{"compound": "CaF2", "space_group": "Fm-3m", "system": "W on Ca's site", "method": "DFT-HSE06", "nearest-neighbor W-F distance (charge state +1) [Å]": 2.09, "magnitude of the W displacement from its lattice site for defect charge +1 [Å]": 0.00}